Compound  Space group  Theory  Remark  Threshold energy for direct absorption of 1 per micrometer [eV]  Computed absorption threshold measured from the band-gap energy [eV]  Threshold energy for direct absorption of 10 per micrometer [eV]  589 nm absorption coefficient due to k-conserving transitions [per μm]  η_max of an ideal 0.5 μm thick solar cell (direct transitions only) [%]
Cs2CuPuBr6  No. 12  r2SCAN+rVV10 shifted to the HSE06 gap  -  3.13  0.09  5.12  0.00  2.4
Cs4AuH2Cl  No. 10  r2SCAN+rVV10 shifted to the HSE06 gap  -  2.95  0.06  3.59  0.00  5.1
Cr2OCl2  No. 70  r2SCAN+U shifted to the HSE06 gap  -  4.06  0.20  4.15  0.00  0.0
SrAg2ZnF8  P-1  r2SCAN shifted to the HSE06 gap  -  2.91  0.01  3.08  0.00  5.7
SnTa2O6  No. 12  r2SCAN shifted to the HSE06 gap  -  3.77  0.52  3.86  0.00  0.3
Sr2YAlCr2O7  No. 46  r2SCAN+U shifted to the HSE06 gap  -  3.13  0.00  3.39  0.00  3.2
C23H32O6  No. 1  r2SCAN+rVV10 shifted to the HSE06 gap  -  4.80  0.03  5.23  0.00  0.0
Pb4La2O7  No. 2  r2SCAN+rVV10 shifted to the HSE06 gap  -  3.27  0.14  3.56  0.00  2.3
Ca3(BO3)2  R-3c  r2SCAN shifted to the HSE06 gap  -  7.52  0.77  7.89  0.00  0.0
KAcO2  No. 166  r2SCAN shifted to the HSE06 gap  -  5.14  0.60  5.51  0.00  0.0
C2H10Br2N4OS2  No. 13  r2SCAN+rVV10 shifted to the HSE06 gap  -  4.53  0.07  5.29  0.00  0.0
CdSeO3  No. 62  r2SCAN shifted to the HSE06 gap  -  5.22  0.53  5.35  0.00  0.0
ZnMnAs2O7  No. 14  r2SCAN+U shifted to the HSE06 gap  -  4.35  1.25  5.73  0.00  0.5
Ac3Ga2RhO9  No. 164  r2SCAN shifted to the HSE06 gap  -  3.44  0.23  5.44  0.00  1.5
PmCoH6  No. 166  r2SCAN shifted to the HSE06 gap  4f levels left out  3.54  0.88  3.88  0.00  0.8
C19H17NaO19Zn3  P1  r2SCAN+rVV10 shifted to the HSE06 gap  -  4.76  0.03  4.88  0.00  0.0